Sc2AgSi2 (space group P4/mbm) | r²SCAN | zz component of the Si electric-field-gradient tensor in its principal axis system -3.36 ×10²¹ V/m² | EFG asymmetry parameter η at the Si site 0.27